First-principles data

| Crystal | Space group | Functional | Volume per atom [Å3/atom] |
|---|---|---|---|
| Mg₂Zr₂AgPdIn₂ | No. 115 | PBEsol | 19.4 |
| Li₄FeAs₂ | No. 71 | PBEsol | 22.3 |